Computed values

| Formula | Symmetry | Case | Functional | Remark | Result | experimental value |
|---|---|---|---|---|---|---|
| titanium(IV) oxide (TiO₂) | P3₂21, #154 | - | DFT-PBEsol | doubtful | hole mass (harmonic mean over directions) 1.633 m_e | TiO2 (anatase, I41/amd): hole mass = 0.8 m_e |
| Ag1 H2 Li1 O2 | Pma2, #28 | - | DFT-PBEsol | doubtful | hole mass (harmonic mean over directions) 1.399 m_e | - |
| PbSrSn2O6 | P4/mmm | - | WC | doubtful | hole mass (harmonic mean over directions) 1.323 m_e | - |
| Hf3 N8 Si3 | P6̄, #174 | in the unit cell of Ge₃Si₃N₈ | DFT-PBEsol | - | hole mass (harmonic mean over directions) 0.707 m_e | - |
| Mo1 O8 V2 | - | 2D slab, uniaxial Δa/a0 = +1%, with a the shortest lattice vector | DFT-PBE | - | hole mass (harmonic mean over directions) 5.393 m_e; energy relative to the unstrained cell 0.518 meV/atom; uniaxial stress, positive in tension 0.546 N/m | - |
| Cd5 Pb3 Te8 | Cm, #8 | in the unit cell of Cd₅Hg₃Te₈ | DFT-PBE | - | hole mass (harmonic mean over directions) 0.819 m_e | - |
| Ga1 Nb1 O6 Sr2 | P4/mmm, #123 | - | SCAN | doubtful | hole mass (harmonic mean over directions) 1.259 m_e | - |
| ordered MgSn₀.₅Si₀.₅N₂ | I4̄, #82 | +3% (100) biaxial strain | mBJ | doubtful | hole mass (harmonic mean over directions) 1.317 m_e | - |
| ordered Na₀.₅Li₀.₅Cl₀.₅Br₀.₅ | R3m, #160 | uniaxial strain ∥ [0001]: -2.25% | DFT-PBE | doubtful | hole mass (harmonic mean over directions) 1.070 m_e | - |
| Mo1 Se1 Te1 | P6₃mc, #186 | - | DFT (LDA) | - | hole mass (harmonic mean over directions) 1.169 m_e | - |
| high quartz (silicon(IV) oxide) | - | -3% (101̄0) biaxial strain | DFT-PBE | doubtful | hole mass (harmonic mean over directions) 2.566 m_e | - |
| Ba1 In2 O5 Sr1 | Cc, #9 | uniaxial strain ∥ [100]: +1.5% | DFT-PBE | doubtful | hole mass (harmonic mean over directions) 0.759 m_e | - |